| formula | symmetry | method | result |
|---|---|---|---|
| potassium hexaboride (KB6) | #221 | r2SCAN | first-neighbor distance r(B–B) 1.68 Å; K–B nearest-neighbor distance 3.09 Å |
| ZnSnTeO6 | #163 | r2SCAN | Te–O nearest-neighbor distance 1.93 Å; Zn–O nearest-neighbor distance 2.07 Å; Sn–O nearest-neighbor distance 2.09 Å |
| Ag5Au2Ge | Pbam | r2SCAN | Au–Ge nearest-neighbor distance 2.82 Å; first-neighbor distance r(Ag–Ag) 2.86 Å |
| PoSeS | P21/m | r²SCAN+rVV10 | Po–S nearest-neighbor distance 2.72 Å; Po–Se nearest-neighbor distance 2.86 Å |
| Ni2FeSbO6 | #146 | r²SCAN+U | Sb–O nearest-neighbor distance 1.96 Å; Fe–O nearest-neighbor distance 1.97 Å; Ni–O nearest-neighbor distance 2.03 Å |
| CuAg8 | #162 | r2SCAN | first-neighbor distance r(Ag–Ag) 2.83 Å; Cu–Ag nearest-neighbor distance 2.83 Å |
| CeAc3N4 | Pmn21 | r2SCAN | Ce–N nearest-neighbor distance 2.30 Å; Ac–N nearest-neighbor distance 2.59 Å |
| CoMnGaSe4 | #91 | r2SCAN | Co–Se nearest-neighbor distance 2.41 Å; Ga–Se nearest-neighbor distance 2.45 Å; Mn–Se nearest-neighbor distance 2.60 Å |
| Rb4Y3ScTe8 | #166 | r²SCAN+rVV10 | Sc–Te nearest-neighbor distance 3.00 Å; Y–Te nearest-neighbor distance 3.09 Å; Rb–Te nearest-neighbor distance 3.58 Å |
| Cu2Pt3O8 | P-1 | r2SCAN | Cu–O nearest-neighbor distance 1.87 Å; Pt–O nearest-neighbor distance 1.99 Å |
| PrZn2 | Imma | r2SCAN | first-neighbor distance r(Zn–Zn) 2.61 Å; Pr–Zn nearest-neighbor distance 3.11 Å |
| Hf2O | #58 | r2SCAN | Hf–O nearest-neighbor distance 2.26 Å |
| Rb3HPo | #221 | r²SCAN+rVV10 | Rb–H nearest-neighbor distance 2.81 Å; Rb–Po nearest-neighbor distance 3.98 Å |
| CaNi3PdB | #191 | r2SCAN | Ni–B nearest-neighbor distance 1.99 Å; Ni–Pd nearest-neighbor distance 2.61 Å; Ca–Ni nearest-neighbor distance 2.87 Å; Ca–Pd nearest-neighbor distance 2.93 Å |
| Ca6Ag3Ge5 | #8 | r2SCAN | first-neighbor distance r(Ge–Ge) 2.55 Å; Ag–Ge nearest-neighbor distance 2.62 Å; Ca–Ag nearest-neighbor distance 3.09 Å; Ca–Ge nearest-neighbor distance 3.09 Å |
| SnAtBr | #62 | r²SCAN+rVV10 | Sn–Br nearest-neighbor distance 2.76 Å; Sn–At nearest-neighbor distance 3.15 Å |
| V13Mn2 | P-1 | r2SCAN | V–Mn nearest-neighbor distance 2.47 Å; first-neighbor distance r(V–V) 2.52 Å |
| C22H26CdN8O6 | #2 | r²SCAN+rVV10 | N–H nearest-neighbor distance 1.02 Å; C–H nearest-neighbor distance 1.08 Å; O–N nearest-neighbor distance 1.24 Å; C–N nearest-neighbor distance 1.32 Å; Cd–N nearest-neighbor distance 2.28 Å |
| TlPbNdBr6 | #163 | r²SCAN+rVV10 | Nd–Br nearest-neighbor distance 2.90 Å; Pb–Br nearest-neighbor distance 3.02 Å; Tl–Br nearest-neighbor distance 3.27 Å |
| CsTl2In3F12 | #166 | r2SCAN | In–F nearest-neighbor distance 2.03 Å; Tl–F nearest-neighbor distance 2.51 Å; Cs–F nearest-neighbor distance 3.03 Å |
| SrBiUO2 | I4mm | r2SCAN | U–O nearest-neighbor distance 2.19 Å; Sr–O nearest-neighbor distance 2.50 Å; Bi–U nearest-neighbor distance 3.60 Å |
| C6H8CdCl2N2 | #11 | r²SCAN+rVV10 | N–H nearest-neighbor distance 1.02 Å; H–C nearest-neighbor distance 1.08 Å; first-neighbor distance r(C–C) 1.39 Å; H–Cl nearest-neighbor distance 2.34 Å; N–Cd nearest-neighbor distance 2.38 Å; Cd–Cl nearest-neighbor distance 2.62 Å |
| RbAg2Pb2F7 | #71 | r2SCAN | Pb–F nearest-neighbor distance 2.28 Å; Ag–F nearest-neighbor distance 2.29 Å; Rb–F nearest-neighbor distance 2.94 Å |
| CaAg4Si2 | #65 | r2SCAN | first-neighbor distance r(Si–Si) 2.30 Å; Ag–Si nearest-neighbor distance 2.55 Å; Ca–Si nearest-neighbor distance 3.24 Å |
| La2YScTe4 | #10 | r²SCAN+rVV10 | Sc–Te nearest-neighbor distance 2.98 Å; Y–Te nearest-neighbor distance 3.05 Å; La–Te nearest-neighbor distance 3.19 Å |
| CaMg3Zn | #11 | r2SCAN | Mg–Zn nearest-neighbor distance 2.79 Å; Ca–Zn nearest-neighbor distance 3.08 Å |
| Sc4CSeS2 | P2/m | r2SCAN | Sc–C nearest-neighbor distance 2.32 Å; Sc–S nearest-neighbor distance 2.53 Å; Sc–Se nearest-neighbor distance 2.64 Å |
| Ag5BiO4 | P21/c | r2SCAN | Ag–O nearest-neighbor distance 2.07 Å; Bi–O nearest-neighbor distance 2.16 Å |
| NaInHfF6 | #163 | r2SCAN | Hf–F nearest-neighbor distance 2.01 Å; Na–F nearest-neighbor distance 2.30 Å; In–F nearest-neighbor distance 2.78 Å |
| CaZnAl | #44 | r2SCAN | Zn–Al nearest-neighbor distance 2.63 Å; Ca–Al nearest-neighbor distance 3.12 Å; Ca–Zn nearest-neighbor distance 3.15 Å |
| Y3Mg3PdCuGa | P-6 | r2SCAN | Mg–Cu nearest-neighbor distance 2.69 Å; Mg–Ga nearest-neighbor distance 2.92 Å; Mg–Pd nearest-neighbor distance 2.96 Å; Y–Pd nearest-neighbor distance 2.97 Å |
| β-manganese(II) tetraborate | - | r²SCAN+U | B–O nearest-neighbor distance 1.42 Å; Mn–O nearest-neighbor distance 2.13 Å |